Calculations on GaF3 (R-3c) with PBE (remark: without LO-TO splitting) yield a highest optical phonon frequency at Γ of 622 cm⁻¹.
Calculations on B2 CoFe with LDA yield a formation energy of 0.01 eV/atom.
With PBEsol, we obtain for Ni5Li4Ga (P4/m) (remark: doubtful: it includes the strain energy of another functional's geometry) a formation energy of 0.01 eV/atom.
With RPBE, we obtain for Cd3Ta (I4/mmm) (at a pressure of 8 GPa) a DOS near EF (about ±0.2 eV) of 0.814 states/eV per atom and a ⟨vF⟩ of 3.599 10⁵ m/s.
With PBEsol, we obtain for Nb6PtPd (P4/mmm) (+1% (110) biaxial strain) a DOS near EF (about ±0.2 eV) of 1.040 states/eV per atom.
Calculations on WAs (P63mc) with LDA (remark: doubtful) yield a ⟨vF⟩ of 3.571 10⁵ m/s.
Calculations on TlGaAl2Sb4 (P-4m2) with PBE yield a softest optical mode frequency at q = 0 (negative if unstable) of 28.82 cm⁻¹.
With LDA, we obtain for HfTiGeSi3 (C2) a theoretical bandgap of 0.00 eV.